formula, symmetry, case, method, remark, result
Ru2CoNiSi8, Cm, +2% uniaxial strain along [010], PBE, -, density of states within about 0.4 eV of the Fermi energy 0.318 states/eV per atom
AsFeO4, "Cmcm, #63", -, PBEsol, "doubtful: the average over energy may be far from the value at the Fermi level itself, and can even change the other way", density of states within about 0.4 eV of the Fermi energy 0.209 states/eV per atom; spin polarisation near the Fermi level -4.90 %
S5Se3SnTaZr2, "P3m1, #156", lattice fixed to that of TaMo2SnSe3S5, r²SCAN, -, density of states within about 0.4 eV of the Fermi energy 0.417 states/eV per atom
Hf7CN6, R-3m, +2% biaxial strain in the (0001) plane, WC, -, density of states within about 0.4 eV of the Fermi energy 0.292 states/eV per atom
Nb3Si5C4Ge4, Pm, -, PBEsol, -, density of states within about 0.4 eV of the Fermi energy 0.338 states/eV per atom
Mn2Ti, "P63/mmc, #194", (0001)-plane biaxial strain: -1%, revPBE, -, density of states within about 0.4 eV of the Fermi energy 1.297 states/eV per atom
Nb2S7Sr3, "C2/m, #12", at a pressure of 1 GPa, optB88-vdW, doubtful, density of states within about 0.4 eV of the Fermi energy 0.273 states/eV per atom
Cd3S2Te, "C2/m, #12", "+2.25% shear, axes [010] and [100]", LAK, -, density of states within about 0.4 eV of the Fermi energy 0.082 states/eV per atom
ZrReB4, P-6m2, -, PBE, -, density of states within about 0.4 eV of the Fermi energy 0.291 states/eV per atom
Hf3O8V, "Amm2, #38", -, LDA, doubtful, density of states within about 0.4 eV of the Fermi energy 0.188 states/eV per atom; spin polarisation near the Fermi level 96.22 %
Hf3Ni2Si3, "Cmcm, #63", -, r²SCAN, -, density of states within about 0.4 eV of the Fermi energy 0.450 states/eV per atom
CaCu3O12Ru4, "Im-3, #204", -, PBEsol, -, density of states within about 0.4 eV of the Fermi energy 0.803 states/eV per atom; maximum atom-resolved spin moment 0.001 Bohr magnetons